Computed values

crystal, space group, system, functional, remark, result
4H-silicon carbide, "P63mc, No. 186", "C-site B neighboring Si-site P, 4H polytype, charge +1, spin 1/2, on the quasi-cubic site of C and the quasi-cubic site of Si, about C1 symmetry, nucleus: P with 3 C at 1.82 Å and 1 B at 1.87 Å, part of the defect, 1.87 Å from the atom with the most spin", r2SCAN on HSE06 geometries, the isotropic part lacks core polarization, isotropic ³¹P hyperfine coupling constant -39.5 MHz; ³¹P anisotropic hyperfine coupling constant b (A∥ = a + 2b) -1.71 MHz
surface reaction N2O* → NO* + N* over Mo(110) in the presence of 2.3 adsorbed acac groups per nm², -, "1.75 nm² cell, acac: acetylacetonate", rev-vdW-DF2, "this method missed its lab check on clean surfaces' barriers; the layer rearranges into a higher form than its reference, and a lower one may exist; an adsorbed state may be short-lived; it may split as it lands; the layer has a lower arrangement that the search missed; the barrier may be too high, as the path starts above the reactants' lowest state", "forward barrier E_a,fwd, referenced to the adsorbed reactant 0.77 eV"
an adatom of Ti on free-standing monolayer SnSe (puckered), -, -, r2SCAN+rVV10 + SOC, the same atoms are lower as another defect; an unsure charge correction; such values missed their lab check, (2+/1+) CTL above the VBM 0.26 eV; (2+/1+) CTL below the CBM 1.04 eV; CTL (+2/+1) w.r.t. vacuum -4.39 eV; (1-/2-) CTL above the VBM 1.43 eV; (1-/2-) CTL below the CBM -0.13 eV; CTL (-1/-2) w.r.t. vacuum -3.22 eV
gaseous MoCl3, -, name: molybdenum trichloride, binary-encounter-Bethe (BEB) theory on G0W0 levels//ωB97X-D3(BJ), not checked against measurements, total electron-impact ionization cross section at the peak 15.2 Å²; position of the maximum in the electron ionisation cross-section 69 eV
wurtzite ZnO, P63mc, "Ir on Zn's site, charge +1, spin 1, about Cs symmetry, nucleus: O with 3 Zn at 1.96 to 1.99 Å and 1 Ir at 2.14 Å, 2.14 Å from the atom with the most spin", DD-PBE0 on HSE06 geometries, -, isotropic ¹⁷O hyperfine constant A_iso -50.6 MHz; ¹⁷O dipolar hyperfine coupling T (A∥ = a_iso + 2T) -9.04 MHz; quadrupolar coupling constant χ of oxygen-17 2.19 MHz; spin-up minus spin-down electron count in the atom's Voronoi cell 0.196 electrons
zinc-blende Si0.5Ge0.5, -, "H interstitial defect neighboring an O interstitial defect, an ordered alloy, net spin 1 μB at charge 0 and 0 μB at charge -1", r²SCAN, "one charge is never the lowest (negative U); from an extrapolated curve; such barriers missed their lab check, and real ones can be far lower", "classical electron capture barrier at charge 0 from the configuration coordinate diagram 0.01 eV; activation barrier for capture of an electron at charge 0, Marcus model 0.03 eV; classical thermal barrier for hole capture from the 1D configuration-coordinate model, starting charge state -1 0.00 eV; hole capture barrier from Marcus theory (initial charge state -1) 0.01 eV"
RhSi, Pnma, "Mo on Rh's site, rich limits set by the pure elements or spontaneous vacancies, ignoring other compounds", RPBE on r2SCAN geometries, not checked against measurements, dissolution energy of Mo from bulk Mo (Rh-rich) 1.84 eV; dissolution energy of Mo from bulk Mo (Si-rich) 0.26 eV
"orthorhombic antipolar Hf0.5Zr0.5O2 (space group No. 61, Pbca) containing thulium on 6.25% of its cation sites and charge-balancing oxygen vacancies on 1.56% of its O sites", -, "stress-free, one quasi-random Hf15Zr15Tm2O63 cell", r²SCAN, not checked against measurements, "min(a_pc, b_pc, c_pc) 5.040 Å; b_pc (a_pc ≤ b_pc ≤ c_pc) 5.106 Å; length of the longest pseudocubic cell edge 5.259 Å"
a-In–Ga–Zn–O with cation ratio In:Ga:Zn = 5:1:3, -, "Ga atom (with a share of the trapped electrons; neighbours O at 1.84, 1.92 and 1.98 Å; nearest metal In at 2.86 Å; 1.84 Å from the defect) at an O vacancy holding one H (charge -1; as H on metal; the missing O was bonded to 2 In, 1 Ga and 1 Zn; nearest metals Ga at 1.8 Å, In at 2.1 Å, In at 2.2 Å, Zn at 2.2 Å and In at 3.5 Å)", r²SCAN, "not checked against measurements; a learned potential made the glass; it may ionize in a larger cell; metals trap two of the electrons, and in HSE06 such forms are almost never as stable as charge +1; without the cell's charged background, about 0.2 eV higher per unit of positive charge; with the core hole its sign may differ", initial-state contribution to the Ga 1s binding energy shift from the average over Ga atoms in the defect-free film 0.25 eV; initial-state ΔBE(Ga 1s) vs. the same atom without the defect 0.06 eV
OH-terminated amorphous SiO2 (4.1 OH nm⁻²), -, "band of the Si-O stretch of OH bonded to Si (mixed with the bend of OH bonded to Si; motion of the slab's own bonds; the higher in wavenumber of 2 such; one mode per cell) at the reacting site after the step O-H* + SiCl4 → O-SiCl3* + HCl, 1.5 nm² cell", rev-vdW-DF2, "not checked against measurements; one small patch, and a learned potential made the glass; the product may have lower forms; less sure, as it couples to atoms that were held", infrared band strength per cell for out-of-plane polarisation 3.9 km/mol
"Al2O3(0001) (α phase, bare surface)", -, "band of the antisymmetric C-H stretch of CH3 bonded to N (mixed with the antisymmetric C-H stretch of CH3 bonded to Si; the higher in wavenumber of 2 such; 2 modes per cell) at the reacting site after the step SiMe2(NMe2)2 → SiMe2(NMe2)* + NMe2*, 1.4 nm² cell", PBEsol, "not checked against measurements; other bonds also changed, which the equation doesn't show; the product may have lower forms", infrared band strength per cell for out-of-plane polarisation 0.2 km/mol
"hydroxylated monoclinic ZrO2(-111), with 4.5 bridging OH per nm²", -, "reaction O-H* + HfCp(NMe2)3 → O-Hf(C5H5)(NMe2)2* + HNMe2 (first ligand exchange), 1.33 nm² cell", rev-vdW-DF2//r2SCAN+rVV10, r2SCAN+rVV10 missed its lab check on barriers, "activation energy E_a measured from the adsorbed state 0.29 eV; transition state energy E_TS referenced to the non-interacting reactants -0.90 eV; reverse barrier height measured from the adsorbed product state 1.16 eV; overall E_a (max. rise from any state to a later state, incl. desorption) 0.29 eV"
aluminum nitride (AlN), -, "Al-site Be neighboring Al-site Zr, charge +1, spin 1/2, about C1 symmetry", r2SCAN on HSE06 geometries, -, total spin-up minus spin-down population of the Al atoms 0.00 electrons; total spin-up minus spin-down population of the Be atoms 0.00 electrons; total spin-up minus spin-down population of the N atoms 0.99 electrons; total spin-up minus spin-down population of the Zr atoms 0.00 electrons
Hacac adsorbed on Al/Ru-terminated RuAl(110), -, Hacac: acetylacetone (enol), rev-vdW-DF2, -, "ZPE change on adsorption -0.01 eV; q_Bader(ads) -1.28 e; adsorbate-induced work function change, one adsorbate per 1.01 nm² -0.83 eV; wavenumber of the stiffest harmonic adsorbate mode 3390 cm⁻¹"
aqueous-phase ligand substitution step [TiO(H2O)5]²⁺ + C2H4O3 ⇄ [Ti(C2H3O3)(OH)(H2O)4]²⁺ + H2O, -, "ligand, in any protonation state: glycolate", PBE0-D3(BJ)/SMD//B3LYP-D4 with no outer waters, "not checked against measurements, and ωB97M-V/SMD's mean absolute error on binding constants is 9.3 log units", logarithmic equilibrium constant log K at 25 °C 0.3
rearranged bare-surface C54-TiSi2(001) with 5.1 N atoms per nm² adsorbed, -, 1.57 nm² cell, r2SCAN+rVV10, "a rebuilt layer, which a real surface needn't reach; from a provisional projection", "⟨ICOHP⟩ before modification (intact back bonds to Si and Ti, surface Ti receiving 1 added N) -1.69 eV; ICOHP averaged over the intact back bonds from surface Ti carrying 1 added N to its Si and Ti neighbors, after modification -1.73 eV"